Computed values

Al2SbAs (P-4m2) by GGA-PBEsol => E_f -0.24 eV per atom
Nb1 O12 Sc2 Sr4 Ta1 (I4/mmm, no. 139) by GGA-PBEsol => E_f -3.18 eV per atom
Mn1 P4 Rh1 (P2/m, no. 10) by r²SCAN => E_f -0.55 eV per atom
Cd1 Mo1 O6 Te1 (P4̄2₁m, no. 113) by SCAN (remark: doubtful: it includes the strain energy of another functional's geometry) => E_f -1.70 eV per atom
TiSn2Se6 (C2/m) by PBE+D3(BJ) => E_f -0.56 eV per atom
As1 Bi4 I1 Te4 (C2/m, no. 12) by SevenNet-0 (machine-learned potential) => E_f -0.23 eV per atom
Mo1 W2 (Fmmm, no. 69) by MACE-MPA-0 (machine-learned potential) => E_f 0.00 eV per atom
N5 Ti4 Zr1 (I4/m, no. 87) by GGA-PBE (remark: doubtful: it includes the strain energy of another functional's geometry) => E_f -1.68 eV per atom
Br4 La1 Nd1 (C2/m, no. 12), ultrathin sheet, 1 monolayer by PBE+D3(BJ) => E_f -1.99 eV per atom
Ge1 Mg1 O3 (Cm, no. 8) by BLYP+D3(BJ) (remark: doubtful: it includes the strain energy of another functional's geometry) => E_f -2.04 eV per atom [experiment: Ge1 Mg1 O3 (phase not stated): formation enthalpy = -1208.3 kJ/mol (298 K)]
Al1 Li1 O6 Si2 (C2/c, no. 15) by MS2 (remark: doubtful: it includes the strain energy of another functional's geometry) => E_f -2.75 eV per atom [experiment: formation enthalpy = -3053.5 kJ/mol (α-spodumene, 298.15 K)]
SnSiGe2S8 (C2) by GGA-PBEsol => E_f -0.36 eV per atom
Ge1 Lu2 O7 Si1 (Cm, no. 8) by GGA-PBE (remark: doubtful: it includes the strain energy of another functional's geometry) => E_f -2.82 eV per atom
Ca3 Sn1 Te4 (Pm3̄m, no. 221) by GGA-PBEsol => E_f -1.29 eV per atom
Cu9 Ni1 Pt2 (P4/mmm, no. 123) by SevenNet-0 (machine-learned potential) => E_f -0.08 eV per atom
Ga1 In1 Se1 Te1 (P2/m, no. 10) by TPSS (remark: doubtful: it includes the strain energy of another functional's geometry) => E_f -0.30 eV per atom
Cl3 Cs1 Ni1 (P6₃/mmc, no. 194) by r²SCAN => E_f -1.62 eV per atom
Co1 Ge2 Pd1 Pt2 Si2 (I4mm, no. 107) by MACE-MPA-0 (machine-learned potential) => E_f -0.36 eV per atom
B2 RuAl (Pm-3m) by GGA-PBE (remark: doubtful: it includes the strain energy of another functional's geometry) => E_f -0.62 eV per atom [experiment: formation enthalpy = -120 kJ/mol]
HfTiN (Pmn21) by GGA-PBE => E_f -1.25 eV per atom
Nb1 Si4 Ti1 (F222, no. 22) by LDA (remark: doubtful: it includes the strain energy of another functional's geometry) => E_f -0.65 eV per atom
Pt2CoNiCu4Al8 (Fmm2) by MACE-MPA-0 (machine-learned potential) => E_f -0.49 eV per atom
Al3 O6 Sc1 (P3̄m1, no. 164) by SevenNet-l3i5 (machine-learned potential) => E_f -3.07 eV per atom
GaAl2P3 (Imm2) by PET-OMAD-S (machine-learned potential) => E_f -0.51 eV per atom